Simulation summary

A nanosheet of NbW2S6 (-2% biaxial strain in its plane) was studied in r²SCAN+rVV10, where its density of states within about 0.2 eV of the Fermi level equals 0.428 states/eV per atom. tetragonal Sr3Ti2SnO9 (P4/mmm) was studied in rigid-ion Morse (force field), where its shear modulus (Hill average) equals 96.05 GPa, its Young's modulus (Hill average) equals 240.9 GPa, its elastic constant C11 equals 265.4 GPa, its elastic constant C12 equals 109.0 GPa, its elastic constant C13 equals 112.2 GPa and its elastic constant C33 equals 272.1 GPa.